Formula  Case  Functional  Remark  Transition level above valence band of 4H-SiC (+2/+1) [eV]  Transition level above valence band of 4H-SiC (+1/0) [eV]
interstitial carbon near the 4H-SiC(112̄0)/SiO₂ interface  0.7 Å into amorphous SiO₂ from interface 2, bonded to 1 C + 1 O at charge +2 and to 1 O + 2 Si at charge -2  TASK  one site in one model; a metastable level in HSE06; includes a wider rearrangement of the stack; the same calculation in HSE06 missed its lab check  1.33  0.12